DFT results

Q: What does r²SCAN+rVV10 give for Br on As's site in ZB InAs?
A: The Bader charge of the Br atom (defect charge +2) is -0.61 e.

Q: What does r²SCAN+rVV10 give for Br_Se in 2H-MoSe2 (#194)?
A: The Bader charge of the Br atom (defect charge +1) is -0.40 e, the Bader charge of the Br atom (defect charge 0) is -0.45 e and the Bader charge of the Br atom (defect charge -1) is -0.50 e.

Q: What does r2SCAN meta-GGA give for Br_N in β-Si3N4 (Wyckoff 2c, CN = 3 (Si), d_avg = 1.73 Å)?
A: The Bader charge of the Br atom (defect charge +2) is -0.83 e, the Bader charge of the Br atom (defect charge +1) is -0.80 e and the Bader charge of the Br atom (defect charge 0) is -0.79 e.